Calculations on intermetallic MgAu<sub>5</sub>Zn<sub>2</sub> [Fmm2] with r2SCAN meta-GGA yield an average Mg Bader charge of 1.64 e, an average Au Bader charge of -0.55 e and an average Zn Bader charge of 0.55 e.

With r2SCAN meta-GGA, we obtain for the strontium lanthanum silicide SrLaSi<sub>3</sub> [Cmcm] an average Sr Bader charge of 1.25 e, an average La Bader charge of 1.38 e and an average Si Bader charge of -0.88 e.

With r2SCAN+rVV10, we obtain for C10H4Br4N2 [Cc] an average C Bader charge of 0.24 e, an average H Bader charge of 0.11 e, an average N Bader charge of -1.31 e and an average Br Bader charge of -0.06 e.

Calculations on intermetallic TiTaZn<sub>4</sub> [Pmmm] with r2SCAN meta-GGA yield an average Ti Bader charge of 1.20 e, an average Ta Bader charge of 0.83 e and an average Zn Bader charge of -0.51 e.

With r2SCAN+U+rVV10, we obtain for the potassium zinc manganese chloride KZnMnCl<sub>5</sub> [C2/c] an average K Bader charge of 0.87 e, an average Zn Bader charge of 1.18 e, an average Mn Bader charge of 1.47 e and an average Cl Bader charge of -0.71 e.

Calculations on Sc<sub>3</sub>AsP [Pmmn] with r2SCAN meta-GGA yield an average Sc Bader charge of 1.41 e, an average As Bader charge of -2.03 e and an average P Bader charge of -2.19 e.

Calculations on Fe2Ni8Cu [C2/m] with r2SCAN meta-GGA yield an average Fe Bader charge of 0.50 e, an average Ni Bader charge of -0.11 e and an average Cu Bader charge of -0.10 e.

Calculations on intermetallic Ag<sub>2</sub>In<sub>4</sub>Sn [Cm] with r2SCAN meta-GGA yield an average Ag Bader charge of -0.36 e, an average In Bader charge of 0.22 e and an average Sn Bader charge of -0.14 e.

With r2SCAN meta-GGA, we obtain for YbIrGe3 [I4mm] an average Yb Bader charge of 1.50 e, an average Ir Bader charge of -1.30 e and an average Ge Bader charge of -0.07 e.

Calculations on intermetallic LaNiPd [P-6m2] with r2SCAN meta-GGA yield an average La Bader charge of 1.55 e, an average Ni Bader charge of -0.52 e and an average Pd Bader charge of -1.03 e.

With r2SCAN meta-GGA, we obtain for MoRuRhIr [Pmmm] an average Mo Bader charge of 1.06 e, an average Ru Bader charge of -0.08 e, an average Rh Bader charge of -0.32 e and an average Ir Bader charge of -0.66 e.

With r2SCAN meta-GGA, we obtain for Cs2NaSbF6 [R-3m] an average Cs Bader charge of 0.92 e, an average Na Bader charge of 0.90 e, an average Sb Bader charge of 2.22 e and an average F Bader charge of -0.83 e.